{"compound": "NaLiTaNbO6", "space_group": "R3", "method": "DFT-PBE", "computed lowest direct bandgap [eV]": 3.245}
{"compound": "Fe3CoPt2", "space_group": "P3m1, No. 156", "method": "PET-OMat-S (machine-learned potential)", "E_f [eV per atom]": 0.02}
{"compound": "Ta2Nb3N5", "space_group": "C2/m, No. 12", "system": "at 2 GPa", "method": "DFT-PBEsol", "computed E_gap [eV]": 0.00}
{"compound": "HgZnSe2", "space_group": "P3m1, No. 156", "system": "+0.8% biaxial strain in the (10-10) plane", "method": "DFT-PBEsol", "V/N [A^3/atom]": 25.8}
{"compound": "VTe2", "system": "two-dimensional structure", "method": "DFT-r2SCAN", "near-EF spin polarization [%]": 74.53}
{"compound": "Li2Ca2SbAs", "space_group": "Pmm2, No. 25", "method": "PET-MAD-S 1.6 (machine-learned potential)", "bulk elastic modulus [GPa]": 40}
{"compound": "PtAg2NiSi4", "space_group": "Pm, No. 6", "method": "MACE-MPA-0 (machine-learned potential)", "G_Hill [GPa]": 25.94, "aggregate Young's modulus Y (VRH) [GPa]": 69.90, "Poisson's ratio (Voigt–Reuss–Hill average)": 0.347, "polycrystalline longitudinal elastic wave velocity vl [km s⁻¹]": 3.966, "transverse elastic wave velocity in the polycrystal [km s⁻¹]": 1.918, "Debye temperature (elastic) [K]": 249.0}
{"compound": "HfMoO4", "space_group": "P21/c", "method": "DFT-r2SCAN", "density of electronic states g(E) within roughly 0.4 eV on either side of the Fermi level [states/eV per atom]": 0.190, "near-EF spin polarization [%]": 99.24, "largest atomic spin magnetic moment [μ_B]": 1.737}
{"compound": "Pb3S2Se", "space_group": "I4/mmm", "system": "+2.4% biaxial strain in the (001) plane", "method": "WC", "computed E_gap [eV]": 0.44}
{"compound": "Rb3BrI2", "space_group": "P-3m1, No. 164", "method": "DFT-PBE", "harmonic mean of the directional hole effective masses [m_e]": 1.516, "G_Hill [GPa]": 5.27, "aggregate Young's modulus Y (VRH) [GPa]": 13.46, "elastic constant C11 [GPa]": 16.64, "elastic constant C12 [GPa]": 5.78}
{"compound": "Li2Ni2SbO6", "space_group": "C222_1, No. 20", "method": "PBE+U", "lattice constant a [angstrom]": 5.273, "cell length b [angstrom]": 8.908, "c-axis length [angstrom]": 10.07}
{"compound": "CrI2", "space_group": "P21", "system": "-1% uniaxial strain along [100]", "method": "DFT (LDA)", "net magnetic moment μ [μB/atom]": 0.00}
{"compound": "Cu2CdSnTe2S2", "space_group": "Fmm2, No. 42", "system": "+3% biaxial strain in the (001) plane", "method": "DFT-r2SCAN", "remark": "doubtful: the gap is so narrow that the bands may be crossed or inverted", "computed lowest direct bandgap [eV]": 0.063}
{"compound": "Co2HgCd", "space_group": "Fm-3m, No. 225", "method": "MACE-MPA-0 (machine-learned potential)", "remark": "not the ground state", "V/N [A^3/atom]": 15.6}
{"compound": "Mg3As2", "space_group": "Pn-3m", "system": "+2.4% biaxial strain in the (001) plane", "method": "DFT-r2SCAN", "remark": "without LO-TO splitting", "maximum zone-center phonon frequency (no LO-TO splitting) [cm-1]": 368}
{"compound": "TiSe", "space_group": "P63/mmc", "system": "-1.2% biaxial strain in the (0001) plane", "method": "SevenNet-l3i5 (machine-learned potential)", "remark": "without LO-TO splitting", "maximum zone-center phonon frequency (no LO-TO splitting) [cm-1]": 213}
{"compound": "In3Li5O4", "space_group": "Pm, No. 6", "system": "at 4 GPa", "method": "DFT-PBE", "V/N [A^3/atom]": 13.7}
{"compound": "Pd2GeSi", "space_group": "P2_1/m, No. 11", "method": "DFT-r2SCAN", "density of electronic states g(E) within roughly 0.2 eV on either side of the Fermi level [states/eV per atom]": 0.277}
{"compound": "RhCo3Pt", "space_group": "R3m", "system": "+1.6% biaxial strain in the (0001) plane", "method": "r2SCAN+rVV10", "net magnetic moment μ [μB/atom]": 1.34}
{"compound": "HfNbAlC", "space_group": "P6_3mc, No. 186", "method": "SCAN", "computed E_gap [eV]": 0.00}
{"compound": "SnO", "system": "sheet", "method": "DFT-r2SCAN", "remark": "doubtful", "harmonic mean of the directional hole effective masses [m_e]": 1.116}
{"compound": "Al2SeS", "space_group": "P3m1", "method": "DFT (LDA)", "V/N [A^3/atom]": 22.4}
{"compound": "PbSi7", "space_group": "Pm, No. 6", "method": "DFT (LDA)", "remark": "doubtful: it includes the strain energy of another functional's geometry", "E_f [eV per atom]": 0.16}
{"compound": "GdAuAsSb", "space_group": "P4/nmm, No. 129", "method": "PBE+U", "V/N [A^3/atom]": 23.0}
{"compound": "RuBC", "space_group": "P-6m2, No. 187", "method": "DFT (LDA)", "net magnetic moment μ [μB/atom]": 0.00}
{"compound": "AgPd2AuIn2", "space_group": "P3m1, No. 156", "system": "+1.6% biaxial strain in the (11-20) plane", "method": "DFT-PBEsol", "V/N [A^3/atom]": 17.3}
{"compound": "Mg4SiGe", "space_group": "P4/mmm, No. 123", "method": "DFT-r2SCAN", "V/N [A^3/atom]": 21.3}
{"compound": "In2GaAlSb4", "space_group": "Pmm2, No. 25", "method": "PET-OMAD-S (machine-learned potential)", "E_f [eV per atom]": -0.09}
{"compound": "Ag3Al5", "space_group": "P4/mmm", "system": "+1% biaxial strain in the (001) plane", "method": "DFT-PBEsol", "V/N [A^3/atom]": 16.6}
{"compound": "RbV3O6F", "space_group": "R-3, No. 148", "method": "DFT-r2SCAN", "net magnetic moment μ [μB/atom]": 0.27}
{"compound": "Co2NiCu2Al5", "space_group": "P4mm, No. 99", "system": "+1.5% biaxial strain in the (001) plane", "method": "DFT (LDA)", "net magnetic moment μ [μB/atom]": 0.01}
{"compound": "Mo2S3Se", "system": "two-dimensional structure, +1.5% uniaxial strain along a shortest lattice vector", "method": "GFN1-xTB (tight binding)", "computed lowest direct bandgap [eV]": 1.330}